{"formula": "amorphous HfO2 with 6.7 OH per nm², then modified (added HCl: 3.3 per nm²)", "case": "recoil ejection of HfCl(OH2) from the surface, kick along the outward normal to the group fragment of 1 Hf, 1 Cl, 1 O and 2 H as a whole, which has 5 Hf-O bonds to the surface and whose Hf lies 2.37 Å below the highest atom, 1.19 nm² cell at 0 K", "xc": "r2SCAN molecular dynamics", "remark": "not checked against measurements; may be off, as the trajectory didn't conserve energy well; a learned potential made the glass; the threshold for a recoil of one of its atoms alone could be quite different", "threshold energy for recoil ejection of Hf in the form of HfCl(OH)3 [eV]": 11.1}
{"formula": "initially bare Si(100), with buckled dimers (p(2×2)), then modified (added Br: 10.2 per nm²)", "case": "recoil ejection of Br from the surface, kick along the outward normal to the Br atom, which has 1 Br-Si bond to the surface and is outermost, 1.18 nm² cell at 0 K", "xc": "r2SCAN molecular dynamics", "remark": "this method missed its lab check on differences between elements' cohesive energies; may be off, as the trajectory didn't conserve energy well", "threshold energy for recoil ejection of Br in the form of Br3Si [eV]": 2.95}